Simulation summary

crystal; space group; case; theory; remark; electron effective mass [m_e]
CS₂; P4₂/mnm; -; DFT (LDA); doubtful; 1.68
ordered Li₀.₅Na₀.₅PbCl₃; R3; -; DFT-PBEsol; -; 1.33
C18H8B2N4O4; P-1; at 3 GPa; r2SCAN+rVV10; doubtful: the k-points may have missed a band edge, or a crossing of bands; 1.91
BaO₃Zn₂; Immm; -; DFT-r2SCAN; -; 0.32
C₃H₉ClSi; P2₁/m; sheared by +5.4% between the [001] and [010] axes; MGGAC; -; 0.55
La₂MgO₅Pb; Immm; -; DFT-PBEsol; -; 0.43
C₁₂H₁₀Cl₂HgN₂O₄; P1̄; at a pressure of 1.5 GPa; r2SCAN+D3(BJ)-ATM; doubtful: the result may have an error that comes from the set-up or the analysis; 4.24
ordered In₀.₅Al₀.₂₅Ga₀.₂₅Se; P1; (010) in-plane biaxial strain of -0.8%; DFT-PBEsol; -; 0.18